| Compound | Symmetry | Case | Theory | Remark | Result |
|---|---|---|---|---|---|
| ZrN | Fm-3m | Sb migration by the vacancy mechanism, on N's site, paired with a vacancy of N | r²SCAN | - | QTAIM charge of Sb in the ground-state configuration -1.35 e; m_Sb, lowest-energy state 0 μ_B; ground-state relaxation volume 23.2 Å^3; shortest Sb-Zr distance in the lowest-energy state 2.57 Å; shortest Sb-N distance in the lowest-energy state 3.24 Å |
| clean W(110) | - | band of the umbrella of CH3 bonded to Si (one mode per cell) at the reacting site after the step SiMe3(NMe2) → SiMe3* + NMe2*, 1.1 nm² per periodic cell | r2SCAN+rVV10 | such values missed their lab check in r2SCAN+rVV10; the product may have lower forms | harmonic normal-mode frequency 1229 cm^-1; harmonic freq. (deuterated, H → D) 961 cm^-1 |
| clean Ir(111) | - | surface Ir atom (bonded to 9 Ir, and to P of the adsorbate; 0.2 Å above the adsorbate-free surface's top heavy atom) beside intact adsorbed PCl3, adsorbate coverage of 0.98 per nm² | RPBE ΔSCF on r2SCAN+rVV10 geometries | its lab check passed, but had no case like this; at best metastable, as a reacted form is lower | E_B(Ir 4f7/2) (E_F = 0, calibrated to one experimental line) 60.82 eV; Ir 4f7/2 BE shift from the substrate signal 0.01 eV |
| diamond-cubic Ge | Fd-3m | Ag on Ge's site, at the measured lattice, charge -2, spin 1/2, about Cs symmetry, nucleus: Ge with 4 Ge at 2.44 to 2.46 Å, 2.44 Å from the atom with the most spin, mean of 2 alike | DD-PBE0 on HSE06 geometries | probably depends on the cell's size; sensitive to the k-mesh; the isotropic part lacks core polarization | isotropic component of the germanium-73 hyperfine tensor -5.92 MHz; anisotropic ⁷³Ge hyperfine coupling constant b (A∥ = a + 2b) -1.38 MHz |
| ZnO (P63mc) with V on 2.78% of the Zn sites (1.2×10²¹ cm⁻³) | - | periodic array of neutral dopants, at the undoped r2SCAN lattice, no spin-orbit coupling | r²SCAN | not checked against measurements | rigid-band Fermi level above the CBM of the pristine host at the same electron density 1.216 eV; electronic density of states at E_F from the undoped band structure, rigidly filled with the same number of conduction electrons 2e+21 per eV per cm³ |
| β-silicon carbide | - | indium at the carbon position, defect charge +1, spin magnetic moment 2 μ_B | GGA-PBEsol | rough, as its electronic state depends on the k-points | on-site spring constant k_min of indium in the most compliant direction 14.2 eV/Å²; In self-force constant in the principal direction of intermediate stiffness 14.2 eV/Å²; on-site force constant of In along the stiffest direction 21.0 eV/Å² |
| Hf at the coincidence interface of Mo(110) with Al-terminated α-Al2O3(0001) | - | one solute atom per 0.77 nm², matched at 11:4 surface cells, rotated by 7.1°, Al2O3 strained by 2.4% and -3.9% | r²SCAN | not checked against measurements; an idealized interface, with no sites tried inside the Al2O3; the cell's two interfaces act on each other across the thin layer | ΔE_seg (free surface) for a solute moving from a bulk Mo substitutional site onto the Mo fracture surface, negative if bound -0.80 eV |
| single Bi atom adsorbed on Mg(0001) | - | - | transition-state theory on PBEsol with r2SCAN+rVV10's prefactor | the same calculation in r2SCAN+rVV10 missed its lab check on barriers; only a scale, as the barrier is under 3 kT | site-to-site jump frequency per path along the easiest direction at 250 °C 1.4e+11 s⁻¹; site-to-site jump frequency per path along the easiest direction at 400 °C 2.3e+11 s⁻¹ |
| the reaction Ni(CH3N(CH3)CH2C(CH3)O)(dmap)* → Ni(dmap)* + CH3N(CH3)CH2C(CH3)O* on Al-terminated NiAl(100) | - | dmap: 1-dimethylamino-2-propoxide | RPBE//rev-vdW-DF2 | this method puts whole depositions too far uphill; close to its periodic image, so may depend on the cell's size | Δ_rE for separately adsorbed species -1.39 eV |
| W2C | P-31m | interstitial Be | RPBE on r2SCAN geometries | not checked against measurements | dissolution energy of Be, referenced to bulk Be 1.68 eV |
| gallium nitride (GaN) | - | defect pair of a nitrogen vacancy defect and tin at the gallium position, lowest-energy structure taken separately for each charge | DD-r2SCAN | not checked against measurements | algebraically smallest eigenvalue of P_ij, the elastic dipole tensor, in the +1 charge state with E_F at the valence-band edge (positive if the crystal expands) 1.6 eV; P_2 (principal elastic dipole components ordered P_1 ≤ P_2 ≤ P_3, positive = expansive), q = +1, E_F = E_VBM 5.0 eV; P_1 in the +1 charge state for E_F = E_v (elastic dipole principal values ordered P_1 ≥ P_2 ≥ P_3, positive for dilatation of the crystal) 12.0 eV |
| Hf on one N site 0.8 Å below the N-terminated ε-TaN(10-11) surface | - | Hf does not stay on-site when relaxed | BEEF-vdW on rescaled rev-vdW-DF2 geometries | the same calculation in rev-vdW-DF2 missed its lab check on pure metals | E_f(Hf_N) with μ_Hf from bulk Hf and μ_N = E(NH₃, g) − 3/2 E(H₂) 2.03 eV |
| OH-terminated amorphous SiO₂ (4.1 OH nm⁻²) | - | C atom (in a molecule with no bond to the surface; bonded to 2 H and 2 C; one of 2 alike) of intact adsorbed BuNH2, adsorbate coverage of 0.69 per nm² | r2SCAN ΔSCF on r2SCAN+rVV10 geometries | not checked against measurements; one small patch, and a learned potential made the glass; the surface is metastable, as it has a lower form | core-level C 1s binding-energy shift (relative to C bonded to 2 H and 2 C in gaseous BuNH2, a mean over 2 such atoms) -0.61 eV; initial-state part of the C 1s shift (relative to C bonded to 2 H and 2 C in gaseous BuNH2, a mean over 2 such atoms) 0.16 eV; final-state (screening) part of the C 1s shift (relative to C bonded to 2 H and 2 C in gaseous BuNH2, a mean over 2 such atoms) -0.77 eV |
| the reaction Co(Me-amd)2* → Co(Me-amd)* + Me-amd* on Si-terminated CoSi2(111) precovered with 2.0 Me-amd per nm² | - | 1.49 nm² cell, Me-amd: N,N'-dimethylacetamidinate | harmonic transition-state theory on optB88-vdW//rev-vdW-DF2 | the same calculation in rev-vdW-DF2 missed its lab check on clean surfaces' barriers; the layer rearranges into a higher form than its reference, and a lower one may exist; no saddle was found on the path; may be too fast, as any rise to the separated fragments isn't counted | log10(k_f/s⁻¹) at 200 °C 11.3; log10(k_f/s⁻¹) at 300 °C 11.6; log10(k_f/s⁻¹) at 400 °C 11.8; log10 of the unblocked reaction probability per gas-surface encounter at 300 °C (no blocking by the layer) 0.0 |
| aqueous oxidation of the Si-H bond of Si-H on the dimer of a nine-atom cage cut from Si(100) and capped with H (a cluster model of silicon) by peracetic acid | - | microsolvated by 3 additional waters, 1 mol/L etchant, concerted oxidation | ωB97M-V/SMD//B3LYP-D4 | this method missed its lab check | activation Gibbs energy ΔG‡ with respect to separated reactants, Si–O and H–O bonds forming, Si–H and O–O bonds breaking, H transfer, 25 °C 135.5 kJ/mol |
| baddeleyite (zirconia) | - | silver at the zirconium position, charge -2, spin 1/2, about C1 symmetry, nucleus: Ag with 4 O at 2.07 to 2.21 Å, part of the defect and with the most spin | PBEsol on HSE06 geometries | transition-metal guests' couplings missed their lab check; the orbital term is left out, and may be large | ¹⁰⁷Ag isotropic hyperfine parameter A_iso 63.6 MHz; silver-107 anisotropic hyperfine interaction parameter b (with A∥ = a + 2b) 30.1 MHz |
| reaction of SiCl(CH₃)₂(OCH₃) with CH₃OH to form SiCl(CH₃)(OCH₃)₂ and CH₄ in the gas phase | - | - | ωB97X-D3(BJ) | - | molar reaction entropy Δ_rS at T = 298 K and p = 1 bar -26.6 J/(mol K); change in zero-point energy on reaction -1.2 kJ/mol |
| hydrogenated amorphous silicon carbide (SiC:H) with 42% H (modelled as Si40C44H60) | - | reaction Si-C + CH3OH → Si-OCH3 + H-C of one molecule with one Si-C bond, at one 1.86 Å bond picked as typical, with the attacked Si bonded to 1 H and 3 C, and the leaving C to 4 Si at angles of 95°, 104° and 109° to the bond | PBE0-D3(BJ) on r2SCAN+rVV10 geometries | the glass is a bond-switching model | calculated E_g(Γ) before the molecule arrives 4.47 eV; calculated zone-centre energy gap of the cell before the neighbouring molecule reacts 4.45 eV; calculated band gap E_g at Γ for the transition structure 4.43 eV; calculated band gap E_g of the simulation cell (Γ point, product) 4.46 eV |
| beta-silicon nitride | - | defect pair of an interstitial oxygen atom and magnesium at the silicon position, charge -1, spin 1/2, about Cs symmetry, nucleus: N with 2 Si at 1.64 to 1.65 Å and 1 Mg at 1.91 Å, 3.89 Å from the atom with the most spin | r2SCAN on HSE06 geometries | - | quadrupolar coupling constant C_Q for nitrogen-14 1.57 MHz; atomic spin population (Voronoi partitioning) 0.016 electrons |
| a 5-atom Cu cluster on TiN(111), with a full layer of F in the places of the next N | - | lowest form found, unreacted with the surface | r2SCAN+rVV10 | this method missed its lab check; the intact adatom is only metastable; an idealized termination | energy gain per atom on clustering of isolated adatoms (positive if clustering is favorable) 1.84 eV; detachment energy of one atom to an isolated adatom 2.50 eV |
| amorphous mixed oxide of indium, gallium and zinc in the atomic proportions 2:1:2 | - | O atom (bonded to 1 In and 2 Ga; 3.85 Å from the defect) at interstitial H (charge +1; as a hydroxyl; nearest metals Zn at 2.4 Å, In at 2.7 Å, In at 2.7 Å, In at 2.8 Å and Zn at 2.9 Å) | LAK on r2SCAN geometries | such values missed their lab check; a learned potential made the glass; the sign means little, as η is near 1 | ¹⁷O quadrupolar coupling constant C_Q -3.98 MHz |
| Zn atom dissolved interstitially in amorphous Ta₃₆Si₁₄N₅₀ | - | relaxed from the largest voids, site-averaged | RPBE on r2SCAN geometries | the same calculation in r2SCAN missed its lab check; a learned potential made the glass; other atoms move most in some hops; the glass settled further at some sites; a lower path may be missing; an estimate, as the glass settled further at some sites; single hops understate the barrier to diffusion | solution energy at the saddle point of the lowest-barrier hop, relative to bulk Zn 2.29 eV |
| MgZnO2 | Pmc21 | Y on Zn's site, an ordered alloy, with the pure elements as reservoirs | HSE | a hybrid suits this metal reservoir poorly; not checked against measurements | formation energy with the Fermi level at midgap -4.60 eV; thermodynamically stable charge state at E_F = E_VBM + E_g/2 1 e; E_form at the VBM (q = +1) -6.53 eV |
| orthorhombic tantalum(V) nitride | - | manganese at the tantalum position, site 8f (6 × N, mean bond length 2.09 Å) | r2SCAN with HSE06 band edges | a lower state may be missing; a further charge may be stable; this method missed its lab check | q_min (lowest stable charge state) -2 e |
| clean Pt(111) | - | ordered monolayer of the sulfonic acid C8H18O3S (R-SO3H → RSO3* + ½ H2, R = octyl), 3.75 molecules/nm², 1 per cell | BEEF-vdW on rev-vdW-DF2 geometries | this kind of calculation missed its lab check; such changes were mostly too negative | work function difference (coated minus uncoated) -0.07 eV |
| V_O + N near the interface of a-Al₂O₃ on a-InGaZnO₄ | - | d_int = 1.5 Å (in a-InGaZnO₄, from interface #1) | HSE | one site in one model; a nearby site is lower; a lower state of another sort isn't counted; a lower structure may be missing; the passivant doesn't stay bonded at the defect; includes a wider rearrangement of the stack; its depth differs with its charge; not checked against measurements | passivation reaction energy referenced to N₂ molecules, with the Fermi level at mid-gap of amorphous InGaZnO₄ (negative = exothermic) 0.64 eV; energy of reaction for passivation from NH₃ with 3/2 H₂ given off, Fermi energy at midgap of amorphous InGaZnO₄ (negative = exothermic) 1.76 eV |
| amorphous In-Zn oxide (In:Zn = 1:2) | - | O atom (bonded to 2 In and 2 Zn; 3.35 Å from the defect) at an O vacancy (charge 0; the missing O was bonded to 2 In and 2 Zn; nearest metals In at 1.5 Å, Zn at 1.9 Å, Zn at 2.4 Å, In at 2.5 Å and Zn at 2.9 Å) | LAK on r2SCAN geometries | such values missed their lab check; a learned potential made the glass; includes a lasting rearrangement of the glass | ¹⁷O quadrupolar coupling constant C_Q -1.60 MHz |
| anatase TiO2 | I41/amd | Ru migration by the interstitial mechanism, path: the lowest for long-range travel, charge +2 | HSE | not checked against measurements | minimum eigenvalue of ΔP_ij = P_ij(saddle) − ⟨P_ij(ground state)⟩, averaged over orientations, P being the elastic dipole tensor (positive for expansion) -5.1 eV; second-largest eigenvalue of the migration dipole tensor P_sad − ⟨P_gs⟩, ground state averaged over its orientations, positive sign for dilation -0.7 eV; largest principal value of the saddle-point elastic dipole tensor relative to the orientationally averaged ground-state dipole tensor (positive for lattice expansion) 9.3 eV |
| Cu-site Na in amorphous Cu₅₀Zr₅₀ | - | site-averaged | r²SCAN | not checked against measurements; a learned potential made the glass; some hops differ from the host atom's; only 1 site gave a value; sites were chosen for an easy hop of the host's atom | E_b(solute–V_Cu), neighbouring pair, positive for attraction 0.22 eV |
| amorphous ternary oxide containing indium and zinc in a mole ratio of 1 to 3 | - | Zn atom (bonded to 4 O; 3.51 Å from the defect) at an O vacancy holding one H (charge -1; as H on metal; the missing O was bonded to 1 In and 3 Zn; nearest metals Zn at 1.9 Å, Zn at 2.1 Å, Zn at 2.1 Å, In at 2.2 Å and Zn at 3.1 Å) | LAK on r2SCAN geometries | such values missed their lab check; a learned potential made the glass; it may ionize in a larger cell; metals trap two of the electrons, and in HSE06 such forms are almost never as stable as charge +1 | nuclear quadrupole coupling constant C_Q of ⁶⁷Zn 18.4 MHz |
| Sr-Ge co-doped wurtzite GaN with 25% Sr and 25% Ge on the cation sites | - | cell and ions relaxed to zero stress, single Ga₂₄Sr₁₂Ge₁₂N₄₈ SQS cell | HSE06 on r2SCAN+rVV10 geometries | this method missed its lab check | calculated VBM–CBM gap (counting any defect levels) 1.33 eV |
| amorphous Si2N2O with 1.7 NH2, 3.4 OH and 3.4 NH per nm² | - | Br atom (no bond to the surface; accepting 3 H bonds from N, accepting an H bond from O) of reacted HBr (split into Br (with no bond to the surface) and H (on N)), coverage 0.85 per nm² | HSE06 ΔSCF on r2SCAN+rVV10 geometries | not checked against measurements; one small patch, and a learned potential made the glass; the surface is metastable, as it has a lower form; other products may be lower | Br 3d5/2 BE shift (reference: Br attached to H in HBr vapor) -5.02 eV |